[DFT-LDA] Mg₂Pd₂Al (space group Immm), +1% strain applied along the [001] axis: calculated band gap = 0.00 eV
[rVV10] TiTeHBr (space group R3m), in the ZrTeHBr lattice: lowest zone-centre optic mode frequency (negative when imaginary) = 88.94 cm^-1
[MACE-MPA-0 (machine-learned potential)] Ag₃SbS₂Te₂ (space group C2): lowest zone-centre optic mode frequency (negative when imaginary) = 26.91 cm^-1
[RPA@PBEsol] Ti₂FeH₂ (space group I4/mmm) (remark: doubtful: it includes the strain energy of another functional's geometry): formation energy from the elements = -0.37 eV atom⁻¹
[DFT (PBEsol)] HfAuAl (space group F-43m): compression modulus = 134 GPa
[hybrid DFT (HSE06)] La₃Au₃SbAs₂H₃ (space group R3) (remark: without LO-TO splitting): maximum zone-center phonon frequency (no LO-TO splitting) = 1314 cm^-1
[DFT (PBEsol)] Rh4AlGaSi4 (space group C2/m): mean atomic volume = 14.4 Å³ per atom
[PET-MAD-S 1.6 (machine-learned potential)] lithium gallium diselenide (space group P4̄m2): C44 = 20.94 GPa, ν_VRH = 0.285, longitudinal wave velocity of the polycrystalline aggregate = 3.992 km/s, transverse wave speed cT in a polycrystalline solid = 2.190 km/s, elastic-constant Debye temperature TD = 255.2 K